Simulation summary

r²SCAN+U predicts that VMn2Sr3O9 (P2/c) has an elastic constant (C11) of 319 GPa, an elastic constant (C12) of 71.7 GPa, an elastic constant (C13) of 88.4 GPa, an elastic constant (C22) of 263 GPa, an elastic constant (C23) of 91.2 GPa and an elastic constant (C33) of 324 GPa.
r²SCAN gives In7Mg12Sr2 (P-3) (remark: elastically unstable) an elastic constant (C15) of -3.8 GPa.
r²SCAN+rVV10 gives Sr6Te3SeS2 (C2/m) an elastic constant (C44) of 36.5 GPa, an elastic constant (C55) of 36.5 GPa, an elastic constant (C66) of 27.5 GPa, an elastic constant (C15) of -10.4 GPa, an elastic constant (C25) of 10.4 GPa and an elastic constant (C35) of 0.0 GPa.
r²SCAN predicts that CrSc2B6 (Pbam) has an elastic constant (C44) of 198 GPa, an elastic constant (C55) of 202 GPa and an elastic constant (C66) of 239 GPa.
r²SCAN gives Ga4Pd2Sr3 (C2/m) an elastic constant (C11) of 80.0 GPa, an elastic constant (C12) of 40.1 GPa, an elastic constant (C13) of 33.2 GPa, an elastic constant (C22) of 104 GPa, an elastic constant (C23) of 41.0 GPa and an elastic constant (C33) of 85.2 GPa.
r²SCAN predicts that Zr4YN6 (Cmcm) has an elastic constant (C11) of 466 GPa, an elastic constant (C12) of 124 GPa, an elastic constant (C13) of 118 GPa, an elastic constant (C22) of 430 GPa, an elastic constant (C23) of 136 GPa and an elastic constant (C33) of 320 GPa.
r²SCAN predicts that Sr2Pd3PtAl4 (P-4m2) has an elastic constant (C11) of 130 GPa, an elastic constant (C12) of 58.9 GPa, an elastic constant (C13) of 77.7 GPa, an elastic constant (C33) of 110 GPa, an elastic constant (C44) of 34.1 GPa and an elastic constant (C66) of 10.3 GPa.
r²SCAN gives Y2NiSn4 (Amm2) an elastic constant (C44) of 33.1 GPa, an elastic constant (C55) of 38.2 GPa and an elastic constant (C66) of 47.2 GPa.
r²SCAN gives In2CaSi2O8 (P2_1/c) an elastic constant (C46) of 11.6 GPa.
r²SCAN gives Y3Zn4Sn2 (C2/m) an elastic constant (C46) of -1.7 GPa.
r²SCAN+rVV10 gives C10H18Cu3N4O16P4 (P-1) an elastic constant (C45) of -2.7 GPa, an elastic constant (C46) of 2.2 GPa and an elastic constant (C56) of 3.6 GPa.
r²SCAN+rVV10 predicts that C14H14AgN5O3 (P2/c) (remark: elastically unstable) has an elastic constant (C44) of -0.6 GPa, an elastic constant (C55) of 3.8 GPa, an elastic constant (C66) of 6.0 GPa, an elastic constant (C15) of -1.3 GPa, an elastic constant (C25) of -2.2 GPa and an elastic constant (C35) of 1.7 GPa.
r²SCAN gives V3Cr2B6 (Cmmm) an elastic constant (C11) of 649 GPa, an elastic constant (C12) of 132 GPa, an elastic constant (C13) of 156 GPa, an elastic constant (C22) of 657 GPa, an elastic constant (C23) of 160 GPa and an elastic constant (C33) of 532 GPa.
r²SCAN predicts that Os2LaSi2 (I4/mmm) has an elastic constant (C11) of 281 GPa, an elastic constant (C12) of 110 GPa, an elastic constant (C13) of 81.9 GPa, an elastic constant (C33) of 183 GPa, an elastic constant (C44) of 86.9 GPa and an elastic constant (C66) of 116 GPa.
r²SCAN predicts that ZrHfC (C2/m) has an elastic constant (C11) of 214 GPa, an elastic constant (C12) of 31.4 GPa, an elastic constant (C13) of 134 GPa, an elastic constant (C22) of 316 GPa, an elastic constant (C23) of 83.4 GPa and an elastic constant (C33) of 196 GPa.
r²SCAN+U predicts that K6Co2O7 (P21/c) has an elastic constant (C46) of 1.3 GPa.
r²SCAN+rVV10 gives MoCuTeO6 (P2_12_12) an elastic constant (C11) of 177 GPa, an elastic constant (C12) of 74.8 GPa, an elastic constant (C13) of 38.2 GPa, an elastic constant (C22) of 134 GPa, an elastic constant (C23) of 16.4 GPa and an elastic constant (C33) of 86.8 GPa.
r²SCAN gives Y3AgAl3Sn2 (P-62m) an elastic constant (C11) of 114 GPa, an elastic constant (C12) of 56.6 GPa, an elastic constant (C13) of 53.6 GPa, an elastic constant (C33) of 142 GPa and an elastic constant (C44) of 59.9 GPa.
r²SCAN gives Ga3Au2Y (C2/m) an elastic constant (C46) of 3.9 GPa.
r²SCAN gives Mg3CaBa2 (P4/mmm) an elastic constant (C11) of 25.3 GPa, an elastic constant (C12) of 15.8 GPa, an elastic constant (C13) of 14.9 GPa, an elastic constant (C33) of 29.2 GPa, an elastic constant (C44) of 18.0 GPa and an elastic constant (C66) of 21.9 GPa.
r²SCAN+rVV10 gives C8H6BrIN2O3 (P-1) an elastic constant (C11) of 33.1 GPa, an elastic constant (C12) of 19.1 GPa, an elastic constant (C13) of 6.1 GPa, an elastic constant (C22) of 25.3 GPa, an elastic constant (C23) of 5.5 GPa and an elastic constant (C33) of 31.0 GPa.
r²SCAN predicts that ReB2-type OsB2 has an elastic constant (C11) of 489 GPa, an elastic constant (C12) of 179 GPa, an elastic constant (C13) of 232 GPa, an elastic constant (C33) of 923 GPa and an elastic constant (C44) of 225 GPa.
r²SCAN+rVV10 gives C28H18Eu2N4O16S2 (P-1) an elastic constant (C45) of -2.7 GPa, an elastic constant (C46) of 1.8 GPa and an elastic constant (C56) of -0.6 GPa.
r²SCAN gives LaSc4Pd5 (P4/mmm) an elastic constant (C11) of 154 GPa, an elastic constant (C12) of 88.9 GPa, an elastic constant (C13) of 78.1 GPa, an elastic constant (C33) of 188 GPa, an elastic constant (C44) of 30.9 GPa and an elastic constant (C66) of 42.1 GPa.
r²SCAN+rVV10 gives C14H12MnN2O4S (P-1) an elastic constant (C44) of 13.4 GPa, an elastic constant (C55) of 7.4 GPa, an elastic constant (C66) of 8.4 GPa, an elastic constant (C14) of -2.0 GPa, an elastic constant (C15) of 0.1 GPa and an elastic constant (C16) of 1.8 GPa.
r²SCAN gives Ag5Ni2Y4 (P2/m) an elastic constant (C46) of 1.5 GPa.
r²SCAN predicts that Ba2PdAs2O8 (C2/m) has an elastic constant (C46) of 7.1 GPa.
r²SCAN+rVV10 gives La4CSe2S (P2/m) an elastic constant (C44) of 63.9 GPa, an elastic constant (C55) of 61.7 GPa, an elastic constant (C66) of 47.9 GPa, an elastic constant (C15) of -22.1 GPa, an elastic constant (C25) of 23.4 GPa and an elastic constant (C35) of -0.2 GPa.
r²SCAN predicts that MgK6O4 (P6_3mc) has an elastic constant (C11) of 63.3 GPa, an elastic constant (C12) of 27.1 GPa, an elastic constant (C13) of 25.2 GPa, an elastic constant (C33) of 70.1 GPa and an elastic constant (C44) of 21.9 GPa.
r²SCAN gives In3Ir2Sr2 (C2/m) an elastic constant (C46) of 1.6 GPa.
r²SCAN predicts that RuOF2 (P21/c) has an elastic constant (C44) of 41.3 GPa, an elastic constant (C55) of 36.8 GPa, an elastic constant (C66) of 19.9 GPa, an elastic constant (C15) of 1.4 GPa, an elastic constant (C25) of 5.8 GPa and an elastic constant (C35) of 8.4 GPa.
r²SCAN gives FeMn5 (C2/m) an elastic constant (C44) of 100 GPa, an elastic constant (C55) of 62.9 GPa, an elastic constant (C66) of 102 GPa, an elastic constant (C15) of -22.2 GPa, an elastic constant (C25) of 5.6 GPa and an elastic constant (C35) of 6.0 GPa.